Relaxed structures from a DFT study of HCl adsorbed on Si-terminated PtSi(011) (axes b < a < c) precovered with 7.6 Pt per nm²

They can include metastable forms and reference structures, such as a clean host or a free molecule. Learned potentials proposed many of the starting structures, and made any amorphous part.

A slab (ClHPt60Si48), relaxed in rev-vdW-DF2 with the first 48 atoms held:
110
Lattice="13.2958 0 0 -5.9615 11.8844 0 0 0 25" pbc="T T F"
Si 6.135 1.099 6
Si 12.101 1.52 6
Si 1.321 4.07 6
Si 7.286 4.491 6
Si -3.494 7.041 6
Si 2.472 7.462 6
Si 4.988 10.012 6
Si -2.342 10.433 6
Pt 3.877 0.831 6.859
Pt 8.06 2.352 6.859
Pt -0.938 3.802 6.859
Pt 3.245 5.323 6.859
Pt 7.544 6.773 6.859
Pt -1.569 8.294 6.859
Pt 2.729 9.744 6.859
Pt 6.912 11.265 6.859
Pt 10.164 0.376 7.21
Pt 1.167 1.826 7.21
Pt 5.35 3.347 7.21
Pt 9.648 4.797 7.21
Pt 0.535 6.318 7.21
Pt 4.834 7.768 7.21
Pt -4.279 9.289 7.21
Pt 0.019 10.739 7.21
Si 7.906 0.108 8.069
Si 10.422 2.658 8.069
Si 3.091 3.079 8.069
Si 5.607 5.629 8.069
Si -1.723 6.051 8.069
Si 0.793 8.601 8.069
Si 6.758 9.022 8.069
Si -4.021 11.572 8.069
Si 4.608 0.151 9.099
Si 7.124 2.701 9.099
Si -0.206 3.122 9.099
Si 2.31 5.672 9.099
Si 8.275 6.093 9.099
Si -2.505 8.643 9.099
Si 3.461 9.065 9.099
Si 5.977 11.615 9.099
Pt 0.567 0.984 9.958
Pt 4.866 2.433 9.958
Pt 9.049 3.955 9.958
Pt 0.051 5.405 9.958
Pt 4.234 6.926 9.958
Pt 8.533 8.376 9.958
Pt -0.58 9.897 9.958
Pt 3.719 11.347 9.958
Pt 11.147 1.96 10.197
Pt 2.149 3.438 10.224
Pt 1.522 7.906 10.188
Pt 5.805 9.364 10.201
Pt 6.955 0.467 10.312
Pt 6.348 4.917 10.282
Pt -2.674 6.415 10.28
Pt -3.267 10.882 10.26
Si 2.908 1.271 11.145
Si -1.939 4.261 11.082
Si 6.572 7.2 11.095
Si -0.745 7.666 11.13
Si 7.767 10.592 11.087
Si 8.891 1.689 11.159
Si 4.126 4.594 11.158
Si 1.695 10.194 11.165
Si 5.582 1.617 12.313
Si 8.007 4.175 12.35
Si 0.75 4.724 12.297
Si 3.232 7.154 12.261
Si 9.132 7.546 12.315
Si 4.364 10.606 12.257
Si -0.334 1.212 12.368
Si -1.482 10.048 12.455
Pt 10.555 1.068 12.827
Pt 1.617 2.544 12.817
Pt 0.9 7.042 12.765
Pt 5.26 8.386 12.783
Pt -3.996 9.875 12.969
Pt -1.121 3.415 13.071
Pt 9.967 5.328 13.113
Pt 0.493 11.346 13.142
Pt 3.646 0.382 13.222
Pt 5.719 3.87 13.162
Pt -1.93 7.745 13.189
Pt 2.543 9.368 13.151
Pt 6.688 10.841 13.16
Pt 7.876 1.942 13.323
Pt 3.136 4.873 13.307
Pt 7.208 6.372 13.279
Si 3.779 2.674 14.183
Si 9.915 3.164 14.19
Si 7.318 8.69 14.248
Si 4.979 6.24 14.374
Pt 0.719 5.061 14.765
Si -1.468 5.953 14.834
Pt 4.479 10.876 14.791
Pt 12.644 1.175 14.901
Si 2.324 11.858 14.931
Pt 2.773 7.028 15.022
Pt -2.061 9.857 15.002
Si -4.01 11.224 15.146
Pt 1.944 1.626 15.3
Pt 0.062 7.816 15.288
Si 0.209 10.175 15.252
Pt 5.145 8.342 15.517
Pt -1.612 3.755 15.735
Pt 9.976 1.502 15.784
Pt 2.317 9.562 15.895
Pt 7.188 10.418 15.853
H 9.368 2.267 17.031
Cl 7.384 9.912 18.078

A slab (ClHPt60Si48), relaxed in rev-vdW-DF2 with the first 48 atoms held:
110
Lattice="13.2958 0 0 -5.9615 11.8844 0 0 0 25" pbc="T T F"
Si 6.135 1.099 6
Si 12.101 1.52 6
Si 1.321 4.07 6
Si 7.286 4.491 6
Si -3.494 7.041 6
Si 2.472 7.462 6
Si 4.988 10.012 6
Si -2.342 10.433 6
Pt 3.877 0.831 6.859
Pt 8.06 2.352 6.859
Pt -0.938 3.802 6.859
Pt 3.245 5.323 6.859
Pt 7.544 6.773 6.859
Pt -1.569 8.294 6.859
Pt 2.729 9.744 6.859
Pt 6.912 11.265 6.859
Pt 10.164 0.376 7.21
Pt 1.167 1.826 7.21
Pt 5.35 3.347 7.21
Pt 9.648 4.797 7.21
Pt 0.535 6.318 7.21
Pt 4.834 7.768 7.21
Pt -4.279 9.289 7.21
Pt 0.019 10.739 7.21
Si 7.906 0.108 8.069
Si 10.422 2.658 8.069
Si 3.091 3.079 8.069
Si 5.607 5.629 8.069
Si -1.723 6.051 8.069
Si 0.793 8.601 8.069
Si 6.758 9.022 8.069
Si -4.021 11.572 8.069
Si 4.608 0.151 9.099
Si 7.124 2.701 9.099
Si -0.206 3.122 9.099
Si 2.31 5.672 9.099
Si 8.275 6.093 9.099
Si -2.505 8.643 9.099
Si 3.461 9.065 9.099
Si 5.977 11.615 9.099
Pt 0.567 0.984 9.958
Pt 4.866 2.433 9.958
Pt 9.049 3.955 9.958
Pt 0.051 5.405 9.958
Pt 4.234 6.926 9.958
Pt 8.533 8.376 9.958
Pt -0.58 9.897 9.958
Pt 3.719 11.347 9.958
Pt 11.147 1.966 10.206
Pt 1.523 7.91 10.191
Pt 5.791 9.356 10.182
Pt 6.959 0.471 10.311
Pt 2.142 3.432 10.261
Pt 6.352 4.912 10.28
Pt -2.671 6.417 10.281
Pt -3.254 10.891 10.27
Si 7.769 10.577 11.046
Si 2.898 1.287 11.144
Si -1.949 4.269 11.102
Si 6.575 7.195 11.098
Si -0.75 7.673 11.123
Si 8.903 1.674 11.193
Si 4.13 4.601 11.152
Si 1.696 10.195 11.158
Si 4.322 10.581 12.24
Si -0.309 1.214 12.323
Si 5.613 1.61 12.313
Si 0.793 4.694 12.302
Si 3.227 7.139 12.271
Si 9.137 7.554 12.315
Si 8.044 4.154 12.358
Si -1.498 10.062 12.45
Pt 0.888 7.027 12.749
Pt 10.594 1.005 12.828
Pt 5.259 8.365 12.768
Pt 1.631 2.503 12.931
Pt -4.041 9.877 12.957
Pt -1.099 3.39 13.091
Pt 9.997 5.326 13.101
Pt 6.635 10.846 13.055
Pt 0.483 11.35 13.104
Pt 3.612 0.383 13.202
Pt 5.769 3.854 13.156
Pt -1.93 7.772 13.186
Pt 2.515 9.346 13.151
Pt 3.184 4.875 13.316
Pt 7.235 6.371 13.274
Pt 7.935 1.918 13.394
Si 3.838 2.666 14.155
Si 9.947 3.175 14.234
Si 7.348 8.742 14.257
Si 5.011 6.239 14.365
Pt 0.741 5.079 14.749
Pt -0.381 1.288 14.831
Si -1.444 5.98 14.809
Pt 4.486 10.74 14.797
Si 8.387 0.025 14.988
Pt 2.816 7.1 14.994
Pt -2.133 9.881 14.998
Si 0.134 10.212 15.203
Si -4 11.356 15.212
Pt 0.069 7.848 15.267
Pt 2.184 1.771 15.541
Pt 5.295 8.299 15.545
Pt 10.304 1.41 15.673
Pt -1.596 3.828 15.787
Pt 7.173 10.552 15.774
Pt 2.23 9.635 15.89
H 11.034 4.25 17.16
Cl 2.806 2.133 17.709

A slab (ClHPt60Si48), relaxed in rev-vdW-DF2 with the first 48 atoms held:
110
Lattice="13.2958 0 0 -5.9615 11.8844 0 0 0 25" pbc="T T F"
Si 6.135 1.099 6
Si 12.101 1.52 6
Si 1.321 4.07 6
Si 7.286 4.491 6
Si -3.494 7.041 6
Si 2.472 7.462 6
Si 4.988 10.012 6
Si -2.342 10.433 6
Pt 3.877 0.831 6.859
Pt 8.06 2.352 6.859
Pt -0.938 3.802 6.859
Pt 3.245 5.323 6.859
Pt 7.544 6.773 6.859
Pt -1.569 8.294 6.859
Pt 2.729 9.744 6.859
Pt 6.912 11.265 6.859
Pt 10.164 0.376 7.21
Pt 1.167 1.826 7.21
Pt 5.35 3.347 7.21
Pt 9.648 4.797 7.21
Pt 0.535 6.318 7.21
Pt 4.834 7.768 7.21
Pt -4.279 9.289 7.21
Pt 0.019 10.739 7.21
Si 7.906 0.108 8.069
Si 10.422 2.658 8.069
Si 3.091 3.079 8.069
Si 5.607 5.629 8.069
Si -1.723 6.051 8.069
Si 0.793 8.601 8.069
Si 6.758 9.022 8.069
Si -4.021 11.572 8.069
Si 4.608 0.151 9.099
Si 7.124 2.701 9.099
Si -0.206 3.122 9.099
Si 2.31 5.672 9.099
Si 8.275 6.093 9.099
Si -2.505 8.643 9.099
Si 3.461 9.065 9.099
Si 5.977 11.615 9.099
Pt 0.567 0.984 9.958
Pt 4.866 2.433 9.958
Pt 9.049 3.955 9.958
Pt 0.051 5.405 9.958
Pt 4.234 6.926 9.958
Pt 8.533 8.376 9.958
Pt -0.58 9.897 9.958
Pt 3.719 11.347 9.958
Pt 11.144 1.946 10.196
Pt 1.511 7.92 10.22
Pt 5.795 9.356 10.187
Pt 6.97 0.466 10.337
Pt 2.151 3.439 10.273
Pt 6.35 4.922 10.278
Pt -2.671 6.412 10.297
Pt -3.253 10.915 10.263
Si 7.738 10.602 11.049
Si -1.945 4.254 11.068
Si 6.594 7.195 11.114
Si 2.897 1.305 11.157
Si 8.906 1.69 11.184
Si 4.132 4.605 11.182
Si -0.743 7.648 11.209
Si 1.68 10.205 11.217
Si 3.281 7.183 12.193
Si -0.34 1.236 12.29
Si 5.59 1.612 12.315
Si 0.763 4.679 12.289
Si 9.212 7.491 12.296
Si -1.539 10.108 12.301
Si 4.341 10.584 12.28
Si 8.045 4.199 12.368
Pt 10.568 1.028 12.839
Pt 0.957 6.952 12.795
Pt 5.332 8.382 12.79
Pt -4.014 9.8 12.784
Pt 1.608 2.537 12.932
Pt -1.151 3.43 13.07
Pt 5.714 3.882 13.133
Pt 6.645 10.87 13.096
Pt 3.624 0.448 13.214
Pt 10.038 5.338 13.191
Pt 2.571 9.28 13.158
Pt 0.374 11.348 13.179
Pt 3.171 5.003 13.335
Pt 7.287 6.383 13.291
Pt -1.907 7.896 13.29
Pt 7.882 1.954 13.358
Si 3.766 2.712 14.146
Si 9.952 3.121 14.275
Si 4.999 6.337 14.349
Si 7.531 8.793 14.26
Si -1.341 5.919 14.732
Pt -0.229 1.308 14.799
Pt 4.426 10.686 14.86
Si 8.527 0.29 14.979
Pt 0.944 5.2 15.011
Si -0.666 10.018 15.003
Pt 2.898 7.374 15.13
Pt -2.995 10.362 15.241
Pt 0.079 7.826 15.266
Pt 1.678 10.086 15.545
Pt 5.546 8.309 15.556
Pt 10.5 1.432 15.748
Pt 2.071 2.573 15.736
Si 1.683 0.285 15.842
Pt -1.304 3.774 15.793
Pt 7.224 10.591 15.772
H 0.308 4.394 16.396
Cl 3.284 3.266 17.569

A slab (ClHPt60Si48), relaxed in rev-vdW-DF2 with the first 48 atoms held:
110
Lattice="13.2958 0 0 -5.9615 11.8844 0 0 0 25" pbc="T T F"
Si 6.135 1.099 6
Si 12.101 1.52 6
Si 1.321 4.07 6
Si 7.286 4.491 6
Si -3.494 7.041 6
Si 2.472 7.462 6
Si 4.988 10.012 6
Si -2.342 10.433 6
Pt 3.877 0.831 6.859
Pt 8.06 2.352 6.859
Pt -0.938 3.802 6.859
Pt 3.245 5.323 6.859
Pt 7.544 6.773 6.859
Pt -1.569 8.294 6.859
Pt 2.729 9.744 6.859
Pt 6.912 11.265 6.859
Pt 10.164 0.376 7.21
Pt 1.167 1.826 7.21
Pt 5.35 3.347 7.21
Pt 9.648 4.797 7.21
Pt 0.535 6.318 7.21
Pt 4.834 7.768 7.21
Pt -4.279 9.289 7.21
Pt 0.019 10.739 7.21
Si 7.906 0.108 8.069
Si 10.422 2.658 8.069
Si 3.091 3.079 8.069
Si 5.607 5.629 8.069
Si -1.723 6.051 8.069
Si 0.793 8.601 8.069
Si 6.758 9.022 8.069
Si -4.021 11.572 8.069
Si 4.608 0.151 9.099
Si 7.124 2.701 9.099
Si -0.206 3.122 9.099
Si 2.31 5.672 9.099
Si 8.275 6.093 9.099
Si -2.505 8.643 9.099
Si 3.461 9.065 9.099
Si 5.977 11.615 9.099
Pt 0.567 0.984 9.958
Pt 4.866 2.433 9.958
Pt 9.049 3.955 9.958
Pt 0.051 5.405 9.958
Pt 4.234 6.926 9.958
Pt 8.533 8.376 9.958
Pt -0.58 9.897 9.958
Pt 3.719 11.347 9.958
Pt 11.138 1.954 10.19
Pt 2.153 3.44 10.226
Pt 1.525 7.91 10.198
Pt 5.795 9.354 10.209
Pt 6.958 0.471 10.308
Pt 6.347 4.921 10.278
Pt -2.664 6.413 10.283
Pt -3.26 10.885 10.265
Si -1.938 4.247 11.091
Si 6.569 7.203 11.102
Si -0.734 7.665 11.132
Si 7.765 10.601 11.064
Si 2.912 1.276 11.159
Si 8.893 1.685 11.189
Si 4.125 4.601 11.17
Si 1.694 10.195 11.166
Si 3.23 7.184 12.221
Si 5.601 1.633 12.321
Si 0.75 4.747 12.3
Si 9.148 7.551 12.289
Si 4.352 10.612 12.257
Si -0.293 1.249 12.379
Si 8.022 4.162 12.357
Si -1.511 10.067 12.425
Pt 10.598 1.057 12.816
Pt 1.647 2.589 12.836
Pt 0.916 7.057 12.777
Pt 5.242 8.392 12.828
Pt -4.014 9.886 12.947
Pt -1.104 3.426 13.098
Pt 9.987 5.328 13.111
Pt 6.659 10.889 13.103
Pt 0.473 11.35 13.11
Pt 3.646 0.401 13.245
Pt 5.719 3.903 13.155
Pt -1.931 7.761 13.176
Pt 2.526 9.373 13.17
Pt 3.131 4.953 13.335
Pt 7.238 6.376 13.255
Pt 7.894 1.93 13.377
Si 3.809 2.715 14.187
Si 9.909 3.186 14.224
Si 7.392 8.78 14.158
Si 4.998 6.204 14.366
Pt 0.735 5.065 14.789
Si -1.463 5.93 14.802
Pt 4.473 10.712 14.793
Si 2.359 11.817 14.92
Pt -0.574 1.204 14.954
Pt -2.137 9.839 15.016
Pt 2.829 6.991 15.201
Si 0.127 10.167 15.168
Pt 1.996 1.704 15.329
Pt 0.019 7.8 15.29
Si -3.98 11.295 15.301
Pt 5.468 8.215 15.523
Pt 10.082 1.404 15.656
Pt -1.608 3.745 15.757
Pt 2.193 9.609 15.944
Pt 7.199 10.519 15.861
H 2.902 7.949 16.574
Cl 6.525 8.916 17.609

A slab (ClHPt60Si48), relaxed in rev-vdW-DF2 with the first 48 atoms held:
110
Lattice="13.2958 0 0 -5.9615 11.8844 0 0 0 25" pbc="T T F"
Si 6.135 1.099 6
Si 12.101 1.52 6
Si 1.321 4.07 6
Si 7.286 4.491 6
Si -3.494 7.041 6
Si 2.472 7.462 6
Si 4.988 10.012 6
Si -2.342 10.433 6
Pt 3.877 0.831 6.859
Pt 8.06 2.352 6.859
Pt -0.938 3.802 6.859
Pt 3.245 5.323 6.859
Pt 7.544 6.773 6.859
Pt -1.569 8.294 6.859
Pt 2.729 9.744 6.859
Pt 6.912 11.265 6.859
Pt 10.164 0.376 7.21
Pt 1.167 1.826 7.21
Pt 5.35 3.347 7.21
Pt 9.648 4.797 7.21
Pt 0.535 6.318 7.21
Pt 4.834 7.768 7.21
Pt -4.279 9.289 7.21
Pt 0.019 10.739 7.21
Si 7.906 0.108 8.069
Si 10.422 2.658 8.069
Si 3.091 3.079 8.069
Si 5.607 5.629 8.069
Si -1.723 6.051 8.069
Si 0.793 8.601 8.069
Si 6.758 9.022 8.069
Si -4.021 11.572 8.069
Si 4.608 0.151 9.099
Si 7.124 2.701 9.099
Si -0.206 3.122 9.099
Si 2.31 5.672 9.099
Si 8.275 6.093 9.099
Si -2.505 8.643 9.099
Si 3.461 9.065 9.099
Si 5.977 11.615 9.099
Pt 0.567 0.984 9.958
Pt 4.866 2.433 9.958
Pt 9.049 3.955 9.958
Pt 0.051 5.405 9.958
Pt 4.234 6.926 9.958
Pt 8.533 8.376 9.958
Pt -0.58 9.897 9.958
Pt 3.719 11.347 9.958
Pt 11.137 1.945 10.194
Pt 2.151 3.443 10.239
Pt 1.513 7.921 10.204
Pt 5.794 9.352 10.204
Pt 6.959 0.47 10.334
Pt 6.351 4.922 10.276
Pt -2.68 6.41 10.285
Pt -3.256 10.9 10.256
Si 2.909 1.292 11.142
Si -1.929 4.255 11.066
Si 6.595 7.199 11.099
Si 7.747 10.6 11.052
Si 8.905 1.682 11.181
Si 4.142 4.58 11.184
Si -0.77 7.655 11.189
Si 1.661 10.208 11.2
Si 3.251 7.148 12.228
Si -0.331 1.216 12.296
Si 5.609 1.618 12.345
Si 9.232 7.524 12.289
Si -1.543 10.117 12.283
Si 4.36 10.599 12.26
Si 8.064 4.191 12.37
Si 0.791 4.727 12.354
Pt 10.57 1.048 12.844
Pt 0.904 7.051 12.779
Pt 5.297 8.359 12.833
Pt -4 9.832 12.811
Pt 1.62 2.498 12.851
Pt -1.114 3.418 13.055
Pt 10.056 5.362 13.146
Pt 2.576 9.305 13.127
Pt 6.637 10.857 13.094
Pt 3.65 0.453 13.21
Pt 5.741 3.883 13.18
Pt 7.304 6.383 13.245
Pt 0.389 11.311 13.2
Pt 3.175 4.92 13.335
Pt -1.895 7.926 13.314
Pt 7.892 1.961 13.352
Si 3.779 2.67 14.249
Si 7.502 8.781 14.216
Si 9.992 3.181 14.3
Si 5.019 6.266 14.315
Pt -0.371 1.272 14.815
Si -1.442 5.888 14.827
Pt 4.425 10.632 14.817
Si 8.446 0.16 14.884
Pt 0.838 5.128 14.854
Pt 2.824 7.212 15.002
Si -0.744 9.938 14.977
Pt 0.026 7.73 15.328
Pt -3.057 10.427 15.28
Pt 1.896 2.652 15.604
Pt 5.526 8.215 15.554
Pt 1.593 9.994 15.574
Pt 10.325 1.376 15.706
Pt -1.399 3.725 15.764
Pt 7.287 10.569 15.751
Si 1.633 0.377 15.903
H 1.733 9.818 17.144
Cl 5.759 7.923 17.806

A slab (ClHPt60Si48), relaxed in rev-vdW-DF2 with the first 48 atoms held:
110
Lattice="13.2958 0 0 -5.9615 11.8844 0 0 0 25" pbc="T T F"
Si 6.135 1.099 6
Si 12.101 1.52 6
Si 1.321 4.07 6
Si 7.286 4.491 6
Si -3.494 7.041 6
Si 2.472 7.462 6
Si 4.988 10.012 6
Si -2.342 10.433 6
Pt 3.877 0.831 6.859
Pt 8.06 2.352 6.859
Pt -0.938 3.802 6.859
Pt 3.245 5.323 6.859
Pt 7.544 6.773 6.859
Pt -1.569 8.294 6.859
Pt 2.729 9.744 6.859
Pt 6.912 11.265 6.859
Pt 10.164 0.376 7.21
Pt 1.167 1.826 7.21
Pt 5.35 3.347 7.21
Pt 9.648 4.797 7.21
Pt 0.535 6.318 7.21
Pt 4.834 7.768 7.21
Pt -4.279 9.289 7.21
Pt 0.019 10.739 7.21
Si 7.906 0.108 8.069
Si 10.422 2.658 8.069
Si 3.091 3.079 8.069
Si 5.607 5.629 8.069
Si -1.723 6.051 8.069
Si 0.793 8.601 8.069
Si 6.758 9.022 8.069
Si -4.021 11.572 8.069
Si 4.608 0.151 9.099
Si 7.124 2.701 9.099
Si -0.206 3.122 9.099
Si 2.31 5.672 9.099
Si 8.275 6.093 9.099
Si -2.505 8.643 9.099
Si 3.461 9.065 9.099
Si 5.977 11.615 9.099
Pt 0.567 0.984 9.958
Pt 4.866 2.433 9.958
Pt 9.049 3.955 9.958
Pt 0.051 5.405 9.958
Pt 4.234 6.926 9.958
Pt 8.533 8.376 9.958
Pt -0.58 9.897 9.958
Pt 3.719 11.347 9.958
Pt 11.142 1.964 10.192
Pt 2.154 3.439 10.229
Pt 1.521 7.911 10.189
Pt 5.799 9.36 10.184
Pt 6.951 0.471 10.301
Pt 6.35 4.918 10.282
Pt -2.674 6.415 10.28
Pt -3.25 10.881 10.274
Si -1.946 4.261 11.094
Si 6.571 7.199 11.099
Si -0.749 7.669 11.124
Si 7.781 10.584 11.051
Si 2.908 1.278 11.158
Si 8.888 1.683 11.191
Si 4.133 4.593 11.171
Si 1.699 10.196 11.163
Si 4.332 10.605 12.236
Si 5.605 1.611 12.321
Si 0.761 4.743 12.308
Si 3.236 7.147 12.264
Si 9.131 7.553 12.321
Si -0.307 1.252 12.37
Si 8.032 4.15 12.372
Si -1.519 10.065 12.436
Pt 10.586 1.048 12.827
Pt 1.63 2.574 12.839
Pt 0.9 7.061 12.758
Pt 5.264 8.386 12.77
Pt -4.045 9.882 13.002
Pt 6.643 10.878 13.044
Pt -1.12 3.431 13.093
Pt 9.969 5.32 13.14
Pt 0.482 11.336 13.081
Pt 3.635 0.395 13.235
Pt 5.745 3.851 13.151
Pt -1.938 7.757 13.179
Pt 2.537 9.358 13.155
Pt 3.177 4.89 13.332
Pt 7.219 6.379 13.28
Pt 7.912 1.911 13.392
Si 3.797 2.678 14.204
Si 9.95 3.15 14.259
Si 7.296 8.732 14.262
Si 4.996 6.294 14.377
Pt 4.453 10.881 14.743
Pt 0.75 5.105 14.766
Si -1.462 5.972 14.828
Pt 12.665 1.253 14.926
Si 8.325 0.066 15.037
Pt 2.8 7.081 15.027
Pt -2.045 9.871 14.975
Si 0.23 10.19 15.185
Pt 1.968 1.621 15.315
Pt 0.062 7.83 15.288
Si -3.972 11.214 15.29
Pt 5.192 8.396 15.543
Pt -1.562 3.813 15.772
Pt 7.134 10.557 15.784
Pt 10.063 1.542 15.898
Pt 2.31 9.611 15.898
H 5.909 11.452 17.319
Cl 10.973 0.298 18.067
